Relaxed structures from a DFT study of the gas-phase protolysis Si(OCH3)4 + HCOOH → Si(OCH3)3(OCHO) + CH3OH

They can include metastable forms and fragments. Learned potentials proposed many of the starting structures.

A free molecule (4 C, 10 H, 5 O and 1 Si atoms, singlet), relaxed in ωB97X-D3(BJ):
20
pbc="F F F"
C 2.529 0.94 -0.95
H 3.452 0.67 -1.483
H 1.942 1.628 -1.583
H 2.795 1.459 -0.015
O 1.808 -0.254 -0.681
Si 0.373 -0.23 0.07
O -0.807 0.463 -0.805
C -1.341 -0.11 -1.988
H -1.968 0.646 -2.484
H -0.542 -0.42 -2.683
H -1.968 -0.985 -1.751
O 0.503 0.55 1.474
C -0.558 1.132 2.225
H -0.909 0.423 2.99
H -0.172 2.038 2.716
H -1.406 1.399 1.577
O 0.084 -1.881 0.225
C -0.985 -2.347 0.875
H -1.004 -3.455 0.87
O -1.826 -1.666 1.4

The reactants' complex (5 C, 14 H, 6 O and 1 Si atoms, singlet), relaxed in ωB97X-D3(BJ):
26
pbc="F F F"
C 2.226 0.748 -1.318
H 2.544 1.173 -0.352
H 3.103 0.311 -1.817
H 1.825 1.558 -1.951
O 1.265 -0.282 -1.124
Si -0.287 0.01 -0.745
O -1.101 0.858 -1.866
C -1.494 0.299 -3.113
H -0.616 -0.017 -3.7
H -2.039 1.07 -3.678
H -2.153 -0.571 -2.964
O -0.264 0.942 0.613
C -1.48 1.318 1.265
H -2.15 1.828 0.556
H -1.229 2.005 2.086
H -1.982 0.432 1.682
O -1.046 -1.405 -0.525
C -0.552 -2.414 0.353
H -1.278 -3.241 0.361
H 0.42 -2.794 -0.001
H -0.436 -2.026 1.378
O 0.338 -0.751 3.389
C 1.399 -0.18 3.322
H 2.21 -0.304 4.068
O 1.762 0.673 2.369
H 1.017 0.759 1.714
